C11H8FNO [P-1] / r²SCAN+rVV10 / electrons per atom (filled shells, C 2p) 2.7 / band centre from the valence band top (filled shells, C 2p) -5.19 eV / electrons per atom (filled shells, H 1s) 0.7 / band centre from the valence band top (filled shells, H 1s) -6.71 eV / electrons per atom (filled shells, O 2p) 4.6 / band centre from the valence band top (filled shells, O 2p) -3.50 eV
Au₂Sb (gold antimonide) [Cmcm, no. 63] / DFT-r2SCAN / reflectance (450 nm) 64 % / reflectance (550 nm) 72 % / reflectance (633 nm) 77 % / reflectance (650 nm) 77 %
La₄Cu₆MnS₁₀ (lanthanum copper manganese sulfide) [P1̄, no. 2] / DFT-r2SCAN / bulk over shear modulus 2.12 / longitudinal sound speed 4.91 km/s / transverse sound speed 2.65 km/s / mean sound speed 2.95 km/s / Debye temperature 327 K / minimum lattice thermal conductivity 0.79 W/(m K)
Gd₄PdCd intermetallic [F4̄3m, no. 216] / DFT-r2SCAN / calculated band gap 0.00 eV